r2SCAN on r2SCAN+rVV10 geometries run on free-standing HfO2 slab (parent phase: polar orthorhombic Pca21, orientation: (111), cation layers: 4), polar c axis, bare surfaces (remark: not checked against measurements) finished: energy of the crystal that it was cut from relative to the bulk monoclinic (P21/c) phase = 61.7 meV per cation, vacuum level at the polarization's positive face minus that at its negative face = -1.77 eV